## Sc7Ge2Te2 (space group C2/m)
r²SCAN results
volume: 22.2 Å³ per atom

## Cu2MgSiSe4 (space group Pmn21)
r2SCAN+rVV10 results
magnetization M: 0.00 μB/atom

## Rh2InSi (space group Pmmn)
r²SCAN results
formation energy from the elements: -0.68 eV per atom

## hexagonal La2O3(01-11)
r²SCAN results
surface energy: 0.76 J/m2